| formula | space group | case | functional | remark | result |
|---|---|---|---|---|---|
| a-In–Ga–Zn–O with cation ratio In:Ga:Zn = 3:2:1 | - | O atom (bonded to 3 In; 3.17 Å from the defect) at an O vacancy holding one H (charge +1; as H on metal; the missing O was bonded to 3 In and 1 Ga; nearest metals In at 2.1 Å, In at 2.3 Å, In at 2.3 Å, Ga at 2.4 Å and Ga at 3.7 Å) | LAK on r2SCAN geometries | such values missed their lab check; a learned potential made the glass | ¹⁷O NMR quadrupolar coupling parameter C_Q 4.20 MHz |
| bare p(2x2) Si(100) slab with buckled Si–Si dimers | - | gain peak (mostly the antisymmetric C-H stretch of CH3 bonded to N) in the infrared difference spectrum (after less before, reacting groups only, field normal to the surface, 20 cm-1 line width) of the step Hf(NEtMe)4 → Hf(NEtMe)3* + NEtMe*, computational cell 1.2 nm² in area | r2SCAN+rVV10 | the product may have lower forms | ω_harm 3009 1/cm |
| gas-phase dissociation CrCp(CO)2(NO)⁻ → Cr(CO)2(NO) + Cp⁻ | - | - | ωB97M-V//ωB97X-D3(BJ) | not checked against measurements; the double hybrid and the other functionals disagree; spin-contaminated | energy of dissociation at 0 K 3.07 eV |
| Ir/Au(111) (single adatom, B step, triangular microfacet) | - | - | transition-state theory on PBEsol with r2SCAN+rVV10's prefactor | the same calculation in r2SCAN+rVV10 missed its lab check on barriers; the adatom is metastable, as it's lower once it enters or rearranges the surface; functionals disagree on its spin | adatom jump rate per path on the terrace at 25 °C 2e+09 s⁻¹; adatom jump rate per path on the terrace at 100 °C 8e+09 s⁻¹; adatom jump rate per path on the terrace at 250 °C 3.9e+10 s⁻¹; adatom jump rate per path on the terrace at 400 °C 9.5e+10 s⁻¹ |
| additional F atom in a-W2C | - | saddle point that sets the percolation threshold energy in one cell, nearby W at 2.05, 2.05 and 2.06 Å, not ZPE-corrected | PBEsol on rescaled r2SCAN geometries | not checked against measurements; a most stable site has a host atom moved to another place, and a lower one may have been missed; an unconverged hop may be higher; for H in metallic glasses such barriers are mostly above the measured ones; a learned potential made the glass | Ea,diff 2.83 eV |
| the reaction Al(CH3)I* → Al(CH3)* + I* on Al/Cu-terminated η2-CuAl(001) (axes b < c < a) | - | - | r2SCAN+rVV10//rev-vdW-DF2 | this method puts whole depositions too far uphill | reaction energy E_rxn, non-interacting separate adsorbates 0.07 eV |
| 4H-SiC(0001) passivated with one OH group per surface silicon | - | band of the O-H stretch of hydrogen-bonded OH bonded to Si (11 modes per cell) at the reacting site before the step O-H* + HfCl4 → O-HfCl3* + HCl, computational cell 1.0 nm² in area | GGA-PBEsol | an idealized termination | harmonic freq. (intensity-weighted avg.) 3457 1/cm |
| Be diffusion along the Σ5 (210)[001] symmetric tilt grain boundary in fcc Rh | - | - | r²SCAN | this method missed its lab check | segregation energy relative to the most stable site in bulk Rh (negative = favourable) -1.17 eV |
| trimethylsilylated α-cristobalite SiO2(101) (2.4 OSiMe3/nm², 2.4 OH/nm²) | - | C atom (in C10H10Ni; bonded to H, 2 C and Ni; one of 8 alike) of reacted NiCp2 (turned into C11H13Ni (with CH3 from the slab, on Si)), adsorbate coverage of 0.61 per nm² | PBEsol ΔSCF on r2SCAN+rVV10 geometries | its lab check passed, but had no case like this; one of several forms of this termination; other products may be lower | C 1s binding energy (referenced to the vacuum level of the adsorbate-free surface, calibrated to one measured line) 288.96 eV |
| a-HfO2/a-InGaZn4O7 stack | - | Zn atom (bonded to 3 O at 1.97 to 2.06 Å and 1 Zn at 2.79 Å; 1.8 Å from the defect's centre; 5.6 Å into the amorphous InGaZn4O7 from the interface) at an O vacancy (charge 0; 5.5 Å into the amorphous InGaZn4O7 from the interface) in a stack | PBEsol ΔSCF on HSE06 geometries | atoms' shifts narrowly missed their lab check; one small model of the interface | Zn 2p XPS peak shift toward higher binding energy from the average position inside the amorphous InGaZn4O7 before the defect is introduced -0.06 eV; initial-state (IS) core-level shift ΔEIS of Zn 2p, with the mean binding energy inside the defect-free amorphous InGaZn4O7 taken as zero 0.54 eV; core-hole screening part of the zinc 2p XPS peak shift from the mean position inside the defect-free amorphous InGaZn4O7 layer -0.60 eV |
| a-In–Ga–Zn–O with cation ratio In:Ga:Zn = 1:1:2 | - | O atom (bonded to 1 In, 2 Ga and 1 Zn; 3.21 Å from the defect) at an O vacancy (charge 0; the missing O was bonded to 1 In and 2 Zn; nearest metals Zn at 1.6 Å, Zn at 1.6 Å, In at 2.1 Å, Zn at 2.8 Å and In at 3.0 Å) | r²SCAN | such values missed their lab check; a learned potential made the glass | ¹⁷O NMR quadrupolar coupling parameter C_Q 1.99 MHz; electric field gradient asymmetry parameter 0.43 |
| rutile GeO2 | - | iron substituting for germanium (Fe_Ge), charge -1, spin 5/2, about D2h symmetry, nucleus: Ge with 6 O at 1.84 to 1.93 Å, 2.87 Å from the atom with the most spin, mean of 2 alike | DD-PBE0 on HSE06 geometries | - | ⁷³Ge quadrupolar coupling constant -25.0 MHz; integrated spin magnetization in the atom's Voronoi volume 0.003 electrons |
| bare α-Al2O3 (0001) substrate | - | surface O atom (bonded to H and 3 Al; 0.1 Å below the adsorbate-free surface's top heavy atom) beside the adsorbed product of the step H2 → H* + H* (H2 dissociates at a bond to H), adsorbate coverage of 0.73 per nm² | HSE06 ΔSCF on r2SCAN+rVV10 geometries | the product may have lower forms | O 1s binding energy (referenced to the vacuum level of the adsorbate-free surface, calibrated to one measured line) 537.74 eV; O 1s relative binding energy (substrate line set to zero) 2.51 eV |
| Al | Fm-3m | Mn on Al's site at the 1/2⟨110⟩ 60° dislocation, Burgers vector 1/2⟨110⟩, line along ⟨110⟩, glide plane (111), one defect per 8.5 Å of line | RPBE on PBEsol geometries | the same calculation in r2SCAN missed its lab check | binding energy to the dislocation (positive = attractive) 0.15 eV |
| ordered Hf0.5Zr0.5O2 | Pc | yttrium–lanthanum complex (Y_Zr–La_Zr), polar orthorhombic phase, Hf and Zr in alternate (001) planes, charge -1, spin 1/2, about C1 symmetry, nucleus: Y with 8 O at 2.14 to 2.92 Å, part of the defect, 2.23 Å from the atom with the most spin | HSE | this charge is never the stable one; the isotropic part lacks core polarization | ⁸⁹Y isotropic hyperfine coupling constant 8.08 MHz; ⁸⁹Y dipolar hyperfine coupling constant T (A∥ = A_iso + 2T) -0.48 MHz |
| MoSi2 | I4/mmm | boron interstitial (B_i) | r²SCAN | not checked against measurements; may not be converged with the cell's size | defect formation energy relative to the lowest-energy B site at the Si-rich limit where a native defect becomes spontaneous 0.61 eV |
| reaction H2* → 2 H* on Al-terminated Al3Ta(110) precovered with 6.5 I per nm² | - | slab area 1.4 × 10⁻¹⁴ cm² per cell | r2SCAN+rVV10//rev-vdW-DF2 | not checked against measurements; the surface itself rearranges; the layer rearranges into a lower form than its reference; the layer has a lower arrangement that the search missed | reaction energy E_rxn, non-interacting separate adsorbates -0.44 eV |
| elementary step (CH3)3CNH2* → (CH3)3CNH* + H* at the Hf/N-terminated (100) surface of HfN | - | - | RPBE//rev-vdW-DF2 | the barrier may be too low, as DFT didn't follow the whole path | ETS − EIS, with the adsorbed reactant as initial state 1.08 eV; apparent activation barrier, referenced to the gas-phase reactant 0.79 eV |
| elementary step RuCl4* → RuCl3* + Cl* on Cl-covered Ru(0001) with 5.9 preadsorbed Cl atoms per nm² | - | slab area 1.02 × 10⁻¹⁴ cm² per cell | optB88-vdW//rev-vdW-DF2 | the same calculation in rev-vdW-DF2 missed its lab check on clean surfaces' barriers; an adsorbed state may be short-lived; the barrier may be too high, as the path starts above the reactants' lowest state; only an estimate, as no saddle converged | ETS − EIS, with the adsorbed reactant as initial state 0.58 eV |
| monoclinic HfO2 | P21/c | Ca on Hf's site next to interstitial Cu, charge +2, spin 1/2, about C1 symmetry, nucleus: Hf with 7 O at 2.07 to 2.18 Å, 2.07 Å from the atom with the most spin | PBEsol on HSE06 geometries | - | integrated spin magnetization in the atom's Voronoi volume -0.012 electrons |
| a-In–Ga–Zn–O with cation ratio In:Ga:Zn = 2:3:1 | - | 12 Zn atoms, sample 5, generated by quenching, no defect introduced | r2SCAN with semicore states | such values missed their lab check; a learned potential made the glass | mean absolute ⁶⁷Zn quadrupolar coupling constant C_Q over all sites 21.9 MHz; average absolute ⁶⁷Zn NQCC (C_Q) across the 8 sites bonded to 4 O atoms 24.4 MHz; average absolute ⁶⁷Zn NQCC (C_Q) across the 4 sites bonded to 5 O atoms 16.8 MHz |
| homogeneous gas-phase protolytic reaction between BBr3 and HN(CH3)2 producing BBr2N(CH3)2 and HBr | - | - | r2SCAN-D4//ωB97X-D3(BJ) | the same calculation in ωB97M-V missed its lab check on activation energies | ΔH‡(298 K) relative to separated reactants on the singlet surface -34.8 kJ/mol |
| amorphous InGaZnO4 with 6.9 OH per nm² | - | band of the bend of OH bonded to Ga and In (mixed with the bend of OH bonded to two Zn; the 3rd highest in wavenumber of 3 such; one mode per cell) at the reacting site before the step O-H* + O-AlMe2* → (O)2AlMe* + CH4 (earlier: AlMe3 monomer binds at O-H and loses Me as CH4), 1.2 nm² cell | r2SCAN+rVV10 | such values missed their lab check in r2SCAN+rVV10; one small patch, and a learned potential made the glass; noisy force constants | ω_harm 715 1/cm; ω_harm (D in place of H) 524 1/cm |
| NbAl3 | I4/mmm | D0₂₂, (110)[1-11] shear, other stress components relaxed | r²SCAN | - | shear stress (true) at 21% applied shear strain 16.3 GPa; shear stress (true) at 23.3% applied shear strain 16.6 GPa; shear stress (true) at 24.5% applied shear strain 16.6 GPa; shear stress (true) at 26.2% applied shear strain 16.1 GPa; shear stress (true) at 28% applied shear strain 14.5 GPa |
| BN | F-43m | Fe on B's site, charge -1, spin 2, about D2d symmetry, nucleus: N with 3 B at 1.50 to 1.51 Å and 1 Fe at 1.84 Å, 1.84 Å from the atom with the most spin, mean of 4 alike | r2SCAN on HSE06 geometries | in a test radical the isotropic part was over 25% off the all-electron value | ¹⁴N isotropic hyperfine coupling constant 1.13 MHz; dipolar hyperfine coupling T of ¹⁴N (A∥ = A_iso + 2T) 1.31 MHz |
| a-In-Zn-O (cation ratio In:Zn = 1:5) | - | O atom (bonded to 2 In and 2 Zn at 1.98 to 2.18 Å), sample 4, generated by quenching, no defect introduced | LAK on r2SCAN geometries | such values missed their lab check; a learned potential made the glass | ¹⁷O NMR quadrupolar coupling parameter C_Q 2.58 MHz |
| GaN | - | nitrogen–nitrogen complex (N_i–N_i), charge +1, C1 symmetry, local vibrational mode: the 4th highest of 7 | r²SCAN | may lie within the host's longitudinal optical band | harmonic vibrational wavenumber 784 1/cm; vibrational frequency in the harmonic approximation with both defect N atoms labeled as ¹⁵N rather than ¹⁴N 779 1/cm; harmonic frequency with ¹⁵N substituted for ¹⁴N at an N site 1.40 Å from the defect N atom 770 1/cm |
| 2H-WSe2 | - | nitrogen substituting for selenium (N_Se), M_tot = 1 μ_B at q = 0, M_tot = 0 μ_B at q = -1 | DD-r2SCAN | such barriers missed their lab check, and real ones can be far lower | Marcus-theory energy barrier to hole capture, initial charge -1 1.18 eV |
| bare tetragonal SrTiO3(001), TiO2-ended | - | ordered monolayer of the carboxylic acid C13H26O2 (R-COOH → RCOO* + H*, R = dodecyl, H* on a surface anion), coverage 3.3 molecules nm⁻², 1 per surface cell | rev-vdW-DF2 | - | number of gauche defects in the tails 0 per cell; average number of bonds formed with the substrate 2 per molecule; average length of the bonds between the molecule's oxygen and surface titanium 2.05 Å |
| cobalt substituted on a Si site at the CSL interface between C54-type TiSi2(001) and Si-terminated 3C-SiC(111) | - | substituting on the most open Si site, one solute atom per 0.59 nm², matched at 3:7 surface cells, rotated by 10.7°, SiC strained by 1.6% and 1%, with a the shortest axis and c the longest | r²SCAN | not checked against measurements; an idealized interface, with no sites tried inside the SiC | bulk-to-segregation-site energy difference for the solute, substitutional in bulk TiSi2 as reference (negative = exothermic segregation) -2.53 eV |
| conversion of 5 gaseous Mo(CO)6 and one gaseous Si3H8 into solid Mo5Si3, 30 gaseous CO and 4 gaseous H2 | - | - | CCSD(T) with measured sublimation enthalpies and rev-vdW-DF2's formation energy of the solid | - | reaction enthalpy at 298 K 8.69 eV |
| AlN | - | hafnium–hafnium complex (Hf_Al–Hf_Al), charge 0, spin 1, about Cs symmetry, nucleus: N with 2 Al at 1.80 to 1.85 Å and 2 Hf at 2.06 Å, 2.06 Å from the atom with the most spin | HSE | the ground state is unsure | ¹⁴N isotropic hyperfine coupling constant 0.54 MHz; dipolar hyperfine coupling T of ¹⁴N (A∥ = A_iso + 2T) 1.13 MHz; ¹⁴N nuclear quadrupole coupling constant 0.56 MHz; asymmetry parameter η 0.37; integrated spin magnetization in the atom's Voronoi volume 0.120 electrons; Ns↑ − Ns↓ in the atom's PAW sphere 0.001 electrons |